Task: estimate the r2SCAN meta-GGA result for AgTaO3 (silver tantalum oxide) [C2/m, #12].
Answer: calculated density 7.820 g/cm3, mean distance to the closest neighbouring atom 1.960 Å, lattice parameter a 9.524 Å, unit-cell edge length b 8.348 Å, unit-cell parameter c 7.214 Å and ⟨dNN⟩ (Ag site, 2-fold coordination) 2.138 Å
Experiment gives AgTaO3 (perovskite type) a density of 9.244 g/cm³ (X-ray cell volume).

Q: What does r2SCAN meta-GGA give for LaNiRuSi2 (lanthanum nickel ruthenium silicide) [I-4m2, #119]?
A: The calculated density is 6.908 g/cm3, the mean distance to the closest neighbouring atom is 2.521 Å, the lattice parameter a is 4.035 Å, the unit-cell parameter c is 10.48 Å and the ⟨dNN⟩ (Si site, 4-fold coordination) is 2.356 Å.

Task: estimate the r2SCAN meta-GGA result for RuWCN [I41md, #109].
Answer: calculated density 12.10 g/cm3, mean distance to the closest neighbouring atom 2.021 Å, lattice parameter a 4.151 Å, unit-cell parameter c 9.909 Å and ⟨dNN⟩ (Ru site, 6-fold coordination) 2.287 Å

Q: What does r2SCAN meta-GGA give for Nb2PtAl3 [P3m1]?
A: The calculated density is 7.769 g/cm3, the mean distance to the closest neighbouring atom is 2.735 Å, the lattice parameter a is 2.897 Å, the unit-cell parameter c is 13.58 Å and the ⟨dNN⟩ (Nb site, 12-fold coordination) is 2.940 Å.